Calculated properties

At the HSEsol level, LaAuSb$_2$ (P4/nmm, no. 129) shows an isotropic shear modulus of 39.2 GPa, an isotropic Young's modulus of 101 GPa, an isotropic Poisson's ratio of 0.286, an elastic constant C11 of 140 GPa, an elastic constant C12 of 58.3 GPa and an elastic constant C13 of 53.1 GPa. Experiment gives Rb (Im-3m) a shear modulus of 0.91 GPa (bcc), a Young's modulus of 2.35 GPa (bcc, 298 K), a Poisson's ratio of 0.3 (bcc, 298 K), a C11 of 2.89 GPa (single crystal, 298 K) and a C12 of 2.44 GPa (single crystal, 298 K). According to AM05, rubidium (Im-3m, no. 229) has an isotropic shear modulus of 0.927 GPa, an isotropic Young's modulus of 2.49 GPa, an isotropic Poisson's ratio of 0.345, an elastic constant C11 of 3.0 GPa, an elastic constant C12 of 2.5 GPa and an elastic constant C13 of 2.5 GPa. Measurements on MgCu2 (Fd-3m) find a shear modulus of 36 GPa (Voigt average from measured stiffnesses), a C11 of 123 GPa and a C12 of 71.7 GPa. According to optB88-vdW, C15 MgCu$_2$ has an isotropic shear modulus of 35.3 GPa, an isotropic Young's modulus of 93.8 GPa, an isotropic Poisson's ratio of 0.330, an elastic constant C11 of 127 GPa, an elastic constant C12 of 74.6 GPa and an elastic constant C13 of 74.6 GPa.